1. NiZnGa4 in I4/mcm, #140: DFT-r2SCAN ΔEf -0.15 eV per atom
2. Ba6Sb2PSe in P21/c, #14: r2SCAN+rVV10 ΔEf -1.41 eV per atom
3. Zr8FeRh3 in C222, #21: DFT-r2SCAN ΔEf -0.43 eV per atom
4. KDyS2 in R-3m: r2SCAN+rVV10 ΔEf -2.21 eV per atom